Computed values

When a single Ca adatom on free-standing monolayer h-BN containing a B monovacancy with its 3 edge atoms substituted by O is calculated with rev-vdW-DF2 on r²SCAN+rVV10 geometries (remark: the same calculation in r2SCAN+rVV10 missed its lab check), the E$_{b}$ at the lowest-energy site, relative to the free atom (positive = bound) is 0.68 eV, the E$_{TS}$ − E$_{free}$ atom for penetration through the sheet is 2.02 eV, the energy at the most stable site relative to an adatom on the pristine sheet is -0.48 eV and the saddle-point energy for permeation through the sheet, relative to an adatom on the pristine sheet is 2.23 eV.

We ran vdW-DF2 on Hf(NEtMe)4 adsorbed on bare Mo(110) (not dissociated, surface concentration 0.65E14 cm-2) (remark: the same calculation in r2SCAN+rVV10 missed its lab check) and found that its adsorption energy (negative if bound) is -1.62 eV.

We ran optB88-vdW//rev-vdW-DF2 on the reaction SiC* → C* + Si* on Si-terminated NiSi2(111) (remark: not checked against measurements) and found that its reaction energy at infinite separation of the adsorbed species is 0.10 eV.

When Sn substituting for Ni at the Σ3 (112)[1-10] symmetric tilt grain boundary in CsCl-type NiAl (2.49 solute atoms per nm²) is calculated with PBEsol + Landauer transport (remark: the same calculation in r2SCAN missed its lab check on pure metals' clean boundaries; the solute changed the boundary's structure; may not be converged), the solute-induced increase in specific grain boundary resistance is 0.136 fΩ m², the Sharvin-corrected specific resistance is 0.417 fΩ m², the mean electron reflectivity is 30.4 % and the areal Landauer conductance is 0.7304 ×10¹⁵ S/m².

When Ni substitution for Si at the (101) TB in MnP-type NiSi (interface area per antisite atom A = 1.01 nm²) is calculated with RPBE (remark: not checked against measurements; the antisite atom relaxes over 1 Å off that site), the segregation energy at the most stable site, relative to a substitutional site in bulk NiSi (negative = favorable segregation) is -0.26 eV.

We ran r²SCAN+rVV10 on the band of the O-H stretch of hydrogen-bonded OH bonded to Si (the lower in wavenumber of 2 such; one mode per cell) at the reacting site after the step O-SiH2I* + H2O → O-SiH2(OH)* + HI (earlier: SiH2I2 binds at O-H and loses I as HI) on alpha-cristobalite SiO$_{2}$ (101) surface carrying 4.9 × 10¹⁴ single silanols/cm² (1.6 nm² supercell) (remark: such values missed their lab check in r2SCAN+rVV10; the product may have lower forms; rough for a hydrogen-bonded group) and found that its anharmonicity-corrected wavenumber (Morse model) is 3200 cm-1.

When Lu-doped layered hexagonal AlN (16.7% of cation sites, layers held flat) (on a wurtzite-phase (0001) template at +1% epitaxial strain, single quasirandom Al$_{40}$Lu$_{8}$N$_{48}$ supercell) is calculated with PBEsol (remark: not checked against measurements), the energy referenced to the wurtzite film is 273.2 meV per formula unit.

We ran r²SCAN + spin-orbit coupling + Boltzmann transport with a constant mean free path on Sr$_{2}$Au$_{6}$Zn$_{3}$ (R$\bar{3}$c) (at the r2SCAN equilibrium geometry) (remark: not checked against measurements) and found that its transverse ordinary magnetoresistance Δρ/ρ$_{0}$ (three-axis mean, B × mean free path = 100 T·nm) is 5.6 %, its transverse ordinary magnetoresistance Δρ/ρ$_{0}$ (three-axis mean, B × mean free path = 1000 T·nm) is 110 %, its relative resistivity change from orbital motion in a longitudinal magnetic field, averaged over three axes at Bℓ = 100 T nm is 3.2 % and its relative resistivity change from orbital motion in a longitudinal magnetic field, averaged over three axes at Bℓ = 1000 T nm is 49 %.

When Al substituting for Ni at the coincidence interface of NiAl(110) with bcc Ta(110) (one antisite per 0.70 nm² of interface, 2:3 surface-cell match, rotation angle 0°, Ta under 0.1% and 0.1% in-plane strain) is calculated with r2SCAN (remark: this method missed its lab check; an idealized interface, with no sites tried inside the Ta; the conductor would break within itself first), the Rice–Wang strengthening energy per antisite atom on the NiAl fracture surface (positive if strengthening, negative if embrittling) is -0.76 eV and the ΔW$_{sep}$ per area (antisite on the NiAl fracture surface) is -0.18 J m-2.

When C substituting for P in indium(III) phosphide (energetically preferred configuration in each charge state) is calculated with r2SCAN, the diagonal component of the isotropic elastic dipole tensor, P$_{11}$ = P$_{22}$ = P$_{33}$ (charge state -1, E$_{F}$ at VBM, positive for lattice expansion) is -9.5 eV.

When the reaction [C2H5O]* + HfI4 → I* + [C2H5O]HfI3 at a full inhibitor layer of ethanol (bound by EtOH + OH* → C2H5O* + H2O; 5.9 per nm²) on a-HfO$_{2}$ (6.7 OH/nm²) (1.19 nm² surface unit cell) is calculated with rev-vdW-DF2//r²SCAN+rVV10 (remark: not checked against measurements; in the adsorbed product the ligand only bridges to the surface; one patch of a glass that a learned potential made), the final-state energy with products adsorbed, relative to reactants at infinite separation is -0.06 eV.

When an O atom (neighbours Ga at 1.85 Å (which has 4 O), Ga at 1.88 Å (3 O), In at 2.12 Å (5 O); 3.18 Å from the defect) at an O vacancy (charge +1; the missing O was bonded to 2 Ga and 1 Zn; nearest metals Ga at 1.8 Å, Zn at 2.1 Å, Ga at 2.2 Å, Zn at 2.8 Å and Ga at 3.2 Å) in amorphous InGaZnO_x (In/Ga/Zn molar ratio 2/3/1) is calculated with r2SCAN (remark: not checked against measurements; a learned potential made the glass; it may ionize in a larger cell; this form is never the stable one in HSE06), the isotropic ¹⁷O hyperfine constant a$_{iso}$ is -89.0 MHz, the smallest-magnitude principal component of the oxygen-17 hyperfine interaction is -81.0 MHz, the principal value of A(¹⁷O) with the second-largest magnitude is -81.0 MHz and the largest-magnitude ¹⁷O A-tensor principal component is -104 MHz.

We ran LAK on r²SCAN geometries on an O atom (bonded to 2 In and 2 Zn; 3.24 Å from the defect) at an O vacancy holding one H (charge +1; as H on metal; the missing O was bonded to 1 In and 3 Zn; nearest metals In at 1.9 Å, Zn at 2.0 Å, Zn at 2.0 Å, Zn at 2.3 Å and Zn at 3.4 Å) in amorphous In-Zn oxide (In:Zn = 1:3) (remark: such values missed their lab check; a learned potential made the glass; includes a lasting rearrangement of the glass) and found that its C_Q (e²qQ/h) of ¹⁷O is 2.84 MHz.

When interstitial C in 4H-SiC (P63mc) (4H polytype, charge +2, Cs symmetry, local vibrational mode: the 2nd highest of 2, an asymmetric Si-C-Si stretch, in a phonon gap) is calculated with PBEsol at r²SCAN's lattice (remark: its lab check passed, but had no case like this), the harmonic wavenumber ν̃ is 699 cm-1.

We ran HSE06 ΔSCF on r²SCAN+rVV10 geometries on a Si atom (bonded to 4 F, and to N of the surface) of intact adsorbed SiF4 on β-Si3N4(0001) with 6.0 NH2 and 6.0 NH per nm² (coverage 0.67 per nm²) (remark: its lab check passed, but had no case like this) and found that its Si 2p3/2 core ionization energy (relative to the vacuum level of the surface with no adsorbate, calibrated using one experimental peak) is 107.80 eV and its E$_{B}$(Si 2p3/2) − E$_{B}$(substrate Si 2p3/2) is 3.12 eV.

When the model's 78 Si atoms bonded to four C in the 4H-SiC in a stack of SiO$_{2}$ on 4H-SiC(0001) and (000-1) (model 2) is calculated with PBEsol on HSE06 geometries (remark: atoms' shifts narrowly missed their lab check; one small model of the interface; the frozen core made Si's shifts 12% too large in test molecules), the mean initial-state Si 2p binding-energy shift (relative to the mean line inside the 4H-SiC) is -0.01 eV, the lowest initial-state Si 2p binding-energy shift (relative to the mean line inside the 4H-SiC) is -0.85 eV and the highest initial-state Si 2p binding-energy shift (relative to the mean line inside the 4H-SiC) is 0.23 eV.

We ran HSE06 on N on Mo's site in free-standing monolayer MoSi2N4 (remark: such sites, shapes and spins missed their lab check) and found that its overall spin moment when the charge is +1 is 0.0 μ_B, its overall spin moment when the charge is 0 is 1 μ_B, its overall spin moment when the charge is -1 is 0.0 μ_B and its overall spin moment when the charge is -2 is 1 μ_B.

We ran HSE06 on r²SCAN geometries on a Zn atom (bonded to 4 O; 3.53 Å from the defect) at interstitial H (charge -1; as H on metal; nearest metals Ga at 1.5 Å, Zn at 2.6 Å, Ga at 3.0 Å, Ga at 3.0 Å and Ga at 3.1 Å) in amorphous InGaZnO_x (In/Ga/Zn molar ratio 1/3/2) (remark: such values missed their lab check; a learned potential made the glass; usually not the lowest form at this charge) and found that its ⁶⁷Zn quadrupole coupling C_Q (eQV_zz/h) is 22.0 MHz.

We ran RPBE + a Boltzmann size-effect model on tetragonal WSi2 (I4/mmm) (averaged over orientations, single crystal with fully diffuse surfaces) (remark: not checked against measurements; its bulk resistivity comes from a calculation that missed its lab check) and found that its square-wire resistivity at 295 K and 5 nm linewidth is 114 μΩ-cm, its square-wire resistivity at 295 K and 10 nm linewidth is 63.4 μΩ-cm, its square-wire resistivity at 295 K and 20 nm linewidth is 37.8 μΩ-cm and its square-wire resistivity at 295 K and 50 nm linewidth is 22.2 μΩ-cm.

We ran r²SCAN+rVV10 on a surface W atom (bonded to H and 10 W, and to Ge of the adsorbate; level with the adsorbate-free surface's top heavy atom; one of 3 alike) beside reacted GeH4 (split into GeH (on W) and 3 × H (on W)) on pristine tungsten (110) substrate (areal coverage of 0.88 per square nanometer) (remark: other products may be lower) and found that its bonded W–H distance is 1.99 Å, its minimum W–W bond length is 2.70 Å, its upper end of the W–W bond-length range is 3.32 Å and its surface–adsorbate W–Ge bond length is 2.51 Å.

When Sc on Ru's site at the antiphase boundary on (110) in RuAl (Pm-3m) (with a shift of 1/2[1-11], after sliding sideways from the ideal structure) is calculated with r2SCAN (remark: not checked against measurements), the segregation energy at the site closest to the fault plane (negative = bound) is 0.104 eV and the E$_{seg}$ at the most stable site near the fault, negative for binding is -0.021 eV.

When MAX-phase V$_{2}$GaC ((10$\bar{1}$0)-oriented single crystal, current direction [$\bar{1}$2$\bar{1}$0], completely diffuse boundary scattering at the surfaces) is calculated with r²SCAN + a Boltzmann size-effect model (remark: not checked against measurements; its bulk resistivity comes from a calculation that missed its lab check), the square-wire resistivity at 295 K and 5 nm linewidth is 33.7 μΩ-cm, the square-wire resistivity at 295 K and 10 nm linewidth is 25.3 μΩ-cm and the square-wire resistivity at 295 K and 20 nm linewidth is 21.1 μΩ-cm.

When gaseous Me2SO2 (name: dimethyl sulfone) is calculated with PBE0-D3(BJ)//ωB97X-D3(BJ) (remark: not checked against measurements; the ion is at best metastable), the anion VDE (anion is a weakly bound complex of fragments) is 2.75 eV.

When an O vacancy defect complexed with Al substituting for Zn in indium gallium zinc oxide (P2/m) (ordered cation arrangement, at the O site with 2 Ga and 2 Zn nearest neighbours, mean distance 2.03 Å, net magnetization 1 μB in charge state +2 and 0 μB in charge state +1, metastable structure in charge state +2) is calculated with r2SCAN (remark: one charge is never the lowest (negative U); the pair isn't bound at some charges; such values missed their lab check), the Franck–Condon shift d$_{FC}$ in charge state +2, from the geometry of charge state +1 is 1.10 eV, the Huang–Rhys factor for lattice relaxation after the charge-state change +1 → +2, evaluated in charge state +2 is 53, the effective phonon energy at charge +2, +2/+1 configuration coordinate is 17 meV, the Franck–Condon shift d$_{FC}$ in charge state +1, from the geometry of charge state +2 is 1.04 eV, the Huang–Rhys factor for lattice relaxation after the charge-state change +2 → +1, evaluated in charge state +1 is 44 and the effective phonon energy at charge +1, +2/+1 configuration coordinate is 19 meV.

We ran PBE0-D3(BJ)//ωB97X-D3(BJ) on the reaction SnF(NH$_{2}$)$_{2}$(g) → Sn(NH$_{2}$)$_{2}$(g) + F(g) (remark: not checked against measurements) and found that its D_0 is 3.15 eV.

When the reaction Si-O + H2O → Si-OH + H-O of one molecule with one Si-O bond in phosphosilicate glass (P/Si molar ratio 0.125, simulated as Si$_{32}$P$_{4}$O$_{74}$) (single typical site: bond length 1.62 Å, Si under attack with 4 O neighbors, departing O with 2 Si neighbors and a bond angle of 148°) is calculated with r²SCAN+rVV10 (remark: the glass is a bond-switching model), the zero-point contribution to the precursor-state energy (referenced to the gas-phase molecule and pristine glass) is 0.10 eV, the zero-point energy (ZPE) contribution to the transition state energy, referenced to the isolated molecule and the empty glass is 0.02 eV and the ZPE(products) − ZPE(free reactant molecule) − ZPE(empty glass) is 0.10 eV.

We ran rev-vdW-DF2 on the reaction Al(CH3CH(CH2)CH3)3(g) + Co(EtCp)2(g) → CoAl(s) + 2 cyclo[C(CHCH3)CHCHCHCH](g) + CH3CH(CH3)CH3(g) + 2 CH3C(CH2)CH3(g) + 3/2 H2(g) (remark: this method missed its lab check, putting depositions too far uphill) and found that its reaction energy without zero-point or thermal corrections is 1.49 eV, its Gibbs reaction energy at 200 °C, all gases at 1 bar each is -2.19 eV, its Gibbs reaction energy at 300 °C, all gases at 1 bar each is -2.86 eV and its Gibbs reaction energy at 400 °C, all gases at 1 bar each is -3.52 eV.

When a freestanding ZrO$_{2}$ membrane with ($\bar{1}$01) faces and 8 cation layers, derived from the monoclinic P21/c polymorph (clean surface) is calculated with one-shot HSE06 on r²SCAN+rVV10 orbitals and geometries (remark: not checked against measurements), the surface formation energy (mean of both faces) is 1.37 J m-2 and the ΔE$_{tot}$ w.r.t. the bulk P21/c phase is 377.4 meV per cation.

When adsorbed Au cluster of size n = 5 on Rh(111) (lowest-energy flat-lying configuration) is calculated with PBEsol, the shortest Au-Au internuclear distance in the cluster is 2.74 Å, the shortest bond length to surface Rh is 2.66 Å, the q$_{B}$(cluster) is -0.54 e, the cluster-projected net spin moment, Hirshfeld scheme is 0.0 μ_B and the E$_{adh}$, frozen free-cluster reference (positive = bound) is 8.95 eV.

When a T-phase (P4mm) KNbO$_{3}$ (001) layer between two grounded Pd (001) contacts (16 cation planes thick, ending in NbO2 below and KO above, fcc Pd strained to fit the film, abrupt single-domain model, polarized toward the top interface, planes counted from the interface that the polarization points away from) is calculated with r²SCAN+rVV10 (remark: not checked against measurements), the out-of-plane polar offset Δz(cation–anion) at cation plane 1 is 0.10 Å, the out-of-plane polar offset Δz(cation–anion) at cation plane 2 is 0.14 Å, the out-of-plane polar offset Δz(cation–anion) at cation plane 3 is 0.18 Å, the out-of-plane polar offset Δz(cation–anion) at cation plane 4 is 0.13 Å, the out-of-plane polar offset Δz(cation–anion) at cation plane 5 is 0.18 Å and the out-of-plane polar offset Δz(cation–anion) at cation plane 6 is 0.12 Å.

We ran r²SCAN+rVV10 on NH3 adsorbed on GaAs(110), with one OH on each top Ga and one H on each top As (coverage 0.74 per nm², intact) (remark: not checked against measurements; the surface is metastable, as it has a lower form; at best metastable, as a reacted form is lower in r2SCAN+rVV10; a bond of the surface opens) and found that its adsorption energy (negative if bound) is -0.71 eV.

When the reaction SiH2Cl2(g) + H* → SiHCl2* + H2(g) (exchange with a surface group; the two bonds swap partners) at a surface Ge atom on H/Ge(001)-(2×1) (surface cell area 2.56 nm²) is calculated with transition-state theory on HSE06-D3(BJ)//r²SCAN+rVV10 (remark: not checked against measurements; a lower path may exist), the log10(rate/s⁻¹) per free site from the gas at 1 Torr, 300 °C is -13.7, the log10(rate/s⁻¹) per free site from the gas at 1 Torr, 400 °C is -11.3, the log10(rate/s⁻¹) per free site from the gas at 1 Torr, 500 °C is -9.6, the log10 k (s⁻¹) for barrier crossing from the adsorbed state, 300 °C is -6.0, the log10 k (s⁻¹) for barrier crossing from the adsorbed state, 400 °C is -3.2 and the log10 k (s⁻¹) for barrier crossing from the adsorbed state, 500 °C is -1.2.